DFT results

r2SCAN meta-GGA predicts that a H interstitial in alpha-SnO (P4/nmm) (defect charge of +1) (remark: such values missed their lab check) has an O 1s binding energy shift relative to defect-free bulk in the initial-state approximation (single atom 1.0 Å from the defect centre) of 0.98 eV, an O 1s binding-energy shift from the defect-free crystal in the initial-state approximation (average of 2 atoms 2.7 Å from the defect center) of 0.10 eV, an O 1s binding energy shift relative to defect-free bulk in the initial-state approximation (single atom 3.0 Å from the defect centre) of 0.26 eV, an O 1s binding energy shift from the defect-free crystal in the initial-state approximation, for one atom 3.7 Å from the defect centre (lower value of 2 site types at this distance) of 0.13 eV, an initial-state O 1s core-level binding energy shift relative to the pristine crystal, averaged over 2 atoms at 3.7 Å from the defect center (higher value of 2 inequivalent site types at that distance) of 0.30 eV and an O 1s binding energy shift relative to defect-free bulk in the initial-state approximation (single atom 4.0 Å from the defect centre) of 0.17 eV. PBE0-D3(BJ)/SMD//B3LYP-D4 predicts that the aqueous cleavage of the B-O bond of B(OH)2-OSi(OH)3 (a cluster model of borosilicate glass) by F⁻ with NH4⁺ (explicit solvation by 3 extra waters, 1 molar etchant in preassociated form, associative channel) (remark: this method missed its lab check) has a free energy of activation ΔG_act (25 °C, max. rise from reactants or any prior minimum) of 57.1 kJ/mol and a log10 of the pseudo-first-order Eyring rate constant per bond in s⁻¹ at 25 °C and 1 mol/L preassociated etchant of 2.8. RPBE on rescaled r²SCAN geometries gives the V_Pt–F complex in PtAl2 (Fm-3m) (F coordinated by 2 Al, vacancy formation energy included, F from HF releasing H2, removed Pt referenced to elemental Pt) (remark: not checked against measurements) a dissolution energy neglecting zero-point vibrations of 2.67 eV and an energy of solution corrected for zero-point vibrations using r2SCAN frequencies of 2.61 eV. ωB97X-D3(BJ) predicts that gaseous In(O2CH)⁻ (doublet, anion of: (formato)indium) has a Hirshfeld charge on In of -0.36 e, a Hirshfeld charge on the formato ligand of -0.64 e, a Hirshfeld spin population on the In atom of 0.94 and a Hirshfeld spin population on the formato ligand of 0.06.